Calculated properties

formula  symmetry  system  method  result  experiment
hexagonal FeGe  #191  under uniaxial strain of -2.4% in the [1-100] direction  HSE  density of states within about 0.2 eV of the Fermi level 0.302 states/eV per atom; spin polarisation near the Fermi level -8.38 %; largest spin moment on one atom 2.900 μB; energy relative to the unstrained cell 5.541 meV/atom; uniaxial stress, positive in tension -4.859 GPa  unstrained FeGe (hexagonal, P6/mmm): ordered moment 1.67 μB (for Fe, 4.2 K)
Ni1 P1 Te1  #156  -  r2SCAN+SOC  density of states within about 0.2 eV of the Fermi level 0.409 states/eV per atom  -